First-principles data

A (001) slab of monoclinic In<sub>5</sub>Sn<sub>2</sub> (C2/m) (7.4 Å film) was studied in r²SCAN, where its E<sub>vac</sub> − E<sub>F</sub> equals 4.2 eV.

orthorhombic Mo<sub>5</sub>NbW<sub>6</sub> (Immm) was studied in GGA-PBEsol, where its electronic density of states near the Fermi level (within about 0.4 eV) equals 0.493 states/eV per atom.

Within r2SCAN+D3(BJ), a neutral La vacancy in Ca2LaN2 (R-3m) (35-atom cell) (remark: doubtful: the average over energy may be far from the value at the Fermi level itself, and can even change the other way) is found to have an electronic density of states near the Fermi level (within about 0.4 eV) of 0.207 states/eV per atom.

Within HSE03, a neutral scandium-on-copper antisite defect (ScCu) in cubic CuNi<sub>4</sub>Sc (F-43m) (24-atom cell) is found to have an electronic density of states near the Fermi level (within about 0.4 eV) of 0.572 states/eV per atom.

trigonal CdMg<sub>2</sub>Se<sub>4</sub>Zn (P3m1) was studied in mBEEF, where its direction-averaged hole mass m<sub>h</sub> (harmonic mean) equals 0.512 mₑ.

A (100) slab of orthorhombic Al<sub>3</sub>As<sub>5</sub>B<sub>2</sub> (Imm2) (5.6 Å film) was studied in PET-OMat-S+D3(BJ) (machine-learned potential), where its surface formation energy equals 1.0 J/m^2.

Within HSE, As substituting for Ge in CaPtGeSi2 (I4mm) (1 in 9) is found to have a substitution energy E<sub>sub</sub> of -0.2 eV.

Within HSE, a neutral vacancy on the oxygen sublattice (VO) (next to 2 Ir) in pyrochlore iridate Ir<sub>2</sub>Lu<sub>2</sub>O<sub>7</sub> (44-atom cell) is found to have an electronic density of states near the Fermi level (within about 0.4 eV) of 0.266 states/eV per atom.